Calculated properties

## Sn3PtS7Te in R3m, Nb substituting for Pt, 1 in 4
SOGGA results
remark: doubtful: it includes the strain energy of another functional's geometry
substitutional energy: -1.15 eV

## ScIn4Ga3N8 in Cm, Zn replacing In (site 2 of 4), substituted fraction x = 1/8
DFT-PBEsol results
substitutional energy: 1.11 eV

## Ga4Al4N7P in Pm, Ge replacing Al (site 1 of 4), substituted fraction x = 1/8
r2SCAN+SOC results
remark: doubtful: it includes the strain energy of another functional's geometry
substitutional energy: 3.65 eV

## Ca5Ge3 in I4/mcm, As replacing Ge (9-fold site), substituted fraction x = 1/12
DFT-PBEsol results
substitutional energy: -1.16 eV

## WMo2Se2Te4 in P-6m2, P substituting for Te (site 2 of 2), 1 in 16
DFT-PBEsol results
remark: doubtful: it includes the strain energy of another functional's geometry
substitutional energy: 0.27 eV

## LaPd4Ag2 in I4/mmm, Cu replacing Ag, substituted fraction x = 1/8
DFT-HSE06 results
substitutional energy: -0.02 eV

## ScGe2 in C2/c, Al replacing Ge (site 2 of 3), substituted fraction x = 1/32
r2SCAN+SOC results
remark: doubtful: it includes the strain energy of another functional's geometry
substitutional energy: 0.16 eV

## K3SeO4F in I4/mcm, Br replacing F, substituted fraction x = 1/4
DFT (LDA) results
remark: doubtful: it includes the strain energy of another functional's geometry
substitutional energy: 2.40 eV